Simulation summary

Compound  Space group  System  Theory  Remark  net spin moment [Bohr magnetons per atom]
ThCr2Si2-type GdIr2Si2(100)  -  film 4.0 angstroms in thickness  r²SCAN  not the ground state  1.50
Co3FeTi6Zn2  I4mm, tetragonal  -  GGA-PBEsol  -  0.11
CrGa2S4  P-3m1, trigonal  ultrathin sheet, 1 monolayer  OFR2  -  0.52
FeNiPt2(100)  I-4m2, tetragonal  film 3.7 angstroms in thickness  PBEsol+SOC  -  1.15